DFT results

rhombohedral LiRuO3 (space group R3c)
functional: r2SCAN, with HSE06's ε∞
low-frequency dielectric constant: 72.3

Mg4SiN4 (space group Cmcm)
functional: r2SCAN
lightest principal electron mass: 0.27 mₑ
heaviest principal electron mass: 0.31 mₑ
energy separation to the next conduction band at the CBM: 2.01 eV
smallest splitting between the lowest and next conduction bands near the conduction band minimum: 1.82 eV
splitting between the spin-up and spin-down conduction band minima: 0.00 eV
lowest hole effective mass in any crystal direction: 0.85 mₑ